Task: estimate the ωB97M-V//r²SCAN+rVV10 result for the reaction O-WCl4* + H2O → O-WCl3(OH)* + HCl (co-reactant's ligand exchange; following O-H* + WCl5 → O-WCl4* + HCl; the grafted W is bonded to one O of the surface) on hydroxyl-terminated α-Al₂O₃(0001), 15.3 bridging OH per nm² (slab model with a 1.37 nm² lateral cell) (remark: r2SCAN+rVV10 missed its lab check on barriers).
Answer: surface reaction barrier from the adsorbed reactant, E_act 1.01 eV, ETS relative to separated reactants 0.30 eV, Ea,rev (from adsorbed products) 0.54 eV and energetic span δE, max(Ej − Ei) with state j after state i, desorption included 1.01 eV

Task: estimate the rev-vdW-DF2//r²SCAN+rVV10 result for the reaction O-H* + SnMe(NMe2)3 → O-Sn(NMe2)3* + CH4 (first ligand exchange) on α-cristobalite SiO₂(101) surface with 4.9 single silanol groups/nm² (simulation box cross-sectional area: 1.63 nm2) (remark: r2SCAN+rVV10 missed its lab check on barriers; a barrierless path may exist).
Answer: E(TS) − E(adsorbed reactants) 1.44 eV, TS energy relative to isolated reactants 0.10 eV and activation barrier for the reverse reaction, starting from the adsorbed products 1.83 eV

Task: estimate the r²SCAN+rVV10 result for the etch step (*Si)2(*SiCl)SiCl + H2O(g) → (*Si)2SiCl(OH) + *SiHCl (H2O breaking the Si-Si dimer bond) on chlorine-passivated Si(100)-2×1 surface with one chlorine atom on each dimer atom (simulation box with 1.18 nm² in-plane area) (remark: this method missed its lab check on barriers).
Answer: E(TS) − E(adsorbed reactants) 1.56 eV and overall activation energy (maximum energy increase from any state to any subsequent state) 1.56 eV

Q: What does ωB97M-V//r²SCAN+rVV10 give for the etch step *TiF2 + *O + HF(g) + H2O(g) → *TiF2-F + *O-H + H2O(g), where F is shared with Ti (HF splitting its H-F bond over TiF2 and O, with H2O as the proton's relay) on fluorinated anatase TiO2(101), with 5.2 terminal F and 5.2 bridging F per nm² (periodic surface cell, 1.16 nm² in area) (remark: not checked against measurements; a higher saddle may lie on the way; the saddle covers only a later part of the step)?
A: The forward activation barrier starting from the adsorbed reactant is 0.73 eV, the transition state energy with respect to the separated reactants is 0.00 eV and the highest overall barrier between any state and a later state, with the desorption step counted is 1.33 eV.

Task: estimate the HSE06-D3(BJ)//r²SCAN+rVV10 result for the etch step (*Ge)(*GeH)2GeF + HF(g) + HF(g) → (*GeH)2GeF2 + *GeH + HF(g) (HF breaking the Ge-Ge back bond, with a second HF as the proton's relay) on Ge(110):H (1 H per top Ge) (simulation box with 1.36 nm² in-plane area) (remark: r2SCAN+rVV10 missed its lab check on barriers; the relay never takes the proton).
Answer: E(TS) − E(adsorbed reactants) 2.01 eV, TS energy relative to isolated reactants 1.15 eV and Ea,rev (from adsorbed products) 1.39 eV

Task: estimate the r²SCAN on r²SCAN+rVV10 geometries result for the reaction Si-O + HBr → Si-Br + H-O of one molecule with one Si-O bond in amorphous La₂Si₂O₇ network (for cleavage of one 1.66 Å bond selected for a low transition-state energy, where the attacked Si has 4 O neighbors and the departing O has 2 Si neighbors, with an Si–O–Si angle of 123°) (remark: barely checked against measurements; a learned potential made the glass; other bonds change too; probably about 0.2 eV too low, to judge by coupled cluster on molecules; the search is unsure in glasses with a metal; the highest of 2 saddles; the molecule is no longer intact at the start).
Answer: Ea (from the molecule's lowest state next to the bond) 0.45 eV

Q: What does r²SCAN+rVV10 give for the reaction Ti(NMe2)4 → Ti(NMe2)3* + NMe2* (dissociative adsorption) on bare Ni(111) surface (slab model with a 0.83 nm² lateral cell) (remark: this method missed its lab check on barriers; crowded by its periodic images)?
A: The surface reaction barrier from the adsorbed reactant, E_act is 0.60 eV, the ETS relative to separated reactants is -1.87 eV, the reverse barrier is 0.56 eV and the overall activation energy, largest rise from any state to a later one is 0.60 eV.

Task: estimate the r²SCAN+rVV10 result for the reaction AlMe3 → AlMe2* + Me* (dissociative adsorption) on bare Re(0001) (1.05 nm² cell) (remark: this method missed its lab check on barriers).
Answer: surface reaction barrier from the adsorbed reactant, E_act 0.07 eV, ETS relative to separated reactants -2.12 eV, reverse barrier 0.38 eV and overall activation energy, largest rise from any state to a later one 0.07 eV

Q: What does RPBE//r²SCAN+rVV10 give for the reaction TiCl3* → TiCl2* + Cl* (further dissociation; following TiCl4 → TiCl3* + Cl*; the grafted Ti is bonded to two O of the surface) on bare monoclinic HfO2(-111) (1.31 nm² cell) (remark: not checked against measurements)?
A: The reaction barrier is 0.04 eV and the reverse barrier is 0.07 eV.

Task: estimate the r²SCAN on r²SCAN+rVV10 geometries result for the reaction Al-O + H2O → Al-OH + H-O of one molecule with one Al-O bond in amorphous LaAlO₃ network (at one 1.76 Å bond picked for a low transition state and for a low product, with the attacked Al bonded to 4 O, and the leaving O to 2 Al and 1 La at angles of 95° and 121° to the bond) (remark: barely checked against measurements; a learned potential made the glass; other bonds change too; probably about 0.2 eV too low, to judge by coupled cluster on molecules; the search is unsure in glasses with a metal; includes the molecule's move from another atom, where it may react more easily; next to no barrier is left with zero-point energy; the attacked bond doesn't fully break).
Answer: Ea (from the molecule's lowest state next to the bond) 0.05 eV

Task: estimate the PBE0-D3(BJ) on r²SCAN+rVV10 geometries result for the reaction Ge-Ge + NH3 → Ge-NH2 + H-Ge of one molecule with one Ge-Ge bond in amorphous GeSe network (typical-bond average, N = 3) (remark: barely checked against measurements; a learned potential made the glass; probably about 0.2 eV too low, to judge by coupled cluster on molecules; many such bonds gave no path; at some sites the attacked bond doesn't fully break; at some sites it includes the molecule's move from another atom, where it may react more easily).
Answer: Ea (from the molecule's lowest state next to the bond) 2.11 eV

Q: What does RPBE//r²SCAN+rVV10 give for the reaction N-H* + GaMe3 → N-GaMe2* + CH4 (first ligand exchange) on TiN(111) with a full monolayer of NH in the next-layer N positions (slab model with a 0.93 nm² lateral cell) (remark: r2SCAN+rVV10 missed its lab check on barriers)?
A: The surface reaction barrier from the adsorbed reactant, E_act is 1.31 eV, the ETS relative to separated reactants is 1.68 eV, the Ea,rev (from adsorbed products) is 1.83 eV and the energetic span δE, max(Ej − Ei) with state j after state i, desorption included is 1.68 eV.

Task: estimate the ωB97M-V//r²SCAN+rVV10 result for the etch step (*N)2(*NH)Si(NH2) + HCl(g) → (*N)2(*NH)SiCl + NH3(g) (HCl replacing NH2) on NH₂/NH-terminated β-Si₃N₄(0001) (6.0 and 6.0 nm⁻², respectively) (periodic surface cell, 1.50 nm² in area) (remark: r2SCAN+rVV10 missed its lab check on barriers; a higher saddle may lie on the way; the saddle covers only a later part of the step).
Answer: forward activation barrier starting from the adsorbed reactant 1.76 eV, transition state energy with respect to the separated reactants 0.80 eV and highest overall barrier between any state and a later state, with the desorption step counted 1.76 eV

Q: What does rev-vdW-DF2//r²SCAN+rVV10 give for the etch step *AsH2 + *AsH → *As + AsH3(g) (AsH3 forming from AsH2 and a neighbouring AsH; once the site has reacted with 3 HBr) on bare (110) facet of InAs (periodic surface cell, 1.57 nm² in area) (remark: not checked against measurements; a higher saddle may lie on the way; the initial surface may have a lower form)?
A: The activation energy Ea is 1.20 eV and the reverse activation barrier relative to the adsorbed products is 0.53 eV.

Q: What does ωB97M-V//r²SCAN+rVV10 give for the etch step (*F)(*PF)GaF2 → the surface without it + GaF3(g) (GaF3 leaving; once the site has reacted with 3 F2) on bare (110) facet of GaP (periodic surface cell, 1.25 nm² in area) (remark: not checked against measurements; it's only for a move to another site; the saddle may be that of another motion)?
A: The activation energy Ea is 0.68 eV, the reverse activation barrier relative to the adsorbed products is 0.72 eV and the highest overall barrier between any state and a later state, with the desorption step counted is 1.86 eV.

Task: estimate the r²SCAN+rVV10 result for the reaction O-H* + Ti(NMe2)4 → O-Ti(NMe2)3* + HNMe2 (first ligand exchange) on hydroxylated cubic bixbyite Y₂O₃(111) with 3.1 bridging OH groups per nm² (slab model with a 1.94 nm² lateral cell) (remark: this method missed its lab check on barriers; a higher saddle may lie on the way; other bonds change too).
Answer: surface reaction barrier from the adsorbed reactant, E_act 1.13 eV and energetic span δE, max(Ej − Ei) with state j after state i, desorption included 1.13 eV